DFT results

HISS predicts that the (100) surface of Fe8Al2Si (No. 12) (slab thickness = 10.0 Å) has an electronic DOS in a window of about ±0.2 eV centered on the Fermi energy of 0.233 states/eV per atom, a spin polarization P close to the Fermi level of 4.79 % and a largest on-site spin moment of 3.237 Bohr magnetons. DFT (r2SCAN) gives the (101) surface of Sr3Ca4 (No. 139) (slab thickness = 9.0 Å) an electron work function of 2.7 eV. PBEsol+SOC predicts that UCuPO (No. 129) (remark: doubtful) has a net magnetic moment μ of 0.4 μ_B/atom. r2SCAN+rVV10 predicts that neutral Ni on the W site (Ni_W) in Ti2WNi (No. 225) (vs. pure elements, 32 atoms/cell) has a formation energy of -0.8 eV. DFT-PBEsol predicts that the (110) surface of IrPtNi3Al5 (P4mm) (8.2 Å film) has a computed bandgap of 0.0 eV. BEEF-vdW gives a film, in (100) orientation, of Ir4Al (roughly 9 Å in thickness, a {310} face of the cubic parent, outermost iridium substituted with cobalt) an electron work function of 4.8 eV. WC predicts that neutral Cu at an interstitial site (Cu_i) in NaSnGaF6 (No. 149) (vs. pure elements, 27 atoms/cell) (remark: doubtful: it includes the strain energy of another functional's geometry) has a formation energy of 3.2 eV. DFT-PBEsol gives a film, in (001) orientation, of KHgSe (≈7-Å-thick layer with the outermost K substituted by Rb, indices in the ordered crystal's lattice basis) a computed bandgap of 0.9 eV. hybrid DFT (HSE06) gives Pd incorporated on the Au sublattice (Pd_Au) (next to 2 Au and 10 Cu) in Au3Cu13 (No. 38) (1 out of 6) a ΔE_sub of -0.4 eV. DFT (r2SCAN) predicts that the (110) surface of RhAu8 (No. 139) (slab thickness = 12.1 Å) has an electron work function of 5.1 eV. vdW-DF3-opt1 gives a neutral La interstitial in LaAg3Zn2 (P6/mmm) (36-atom cell) (remark: doubtful: a label or description may not fit the structure that was computed) an electronic DOS in a window of about ±0.4 eV centered on the Fermi energy of 0.494 states/eV per atom. PBEsol+DMFT predicts that FeCo2 (No. 123) has a largest persistent d-electron local moment in the paramagnet of 2.362 Bohr magnetons and a maximum instantaneous local moment of a d shell of 2.651 Bohr magnetons.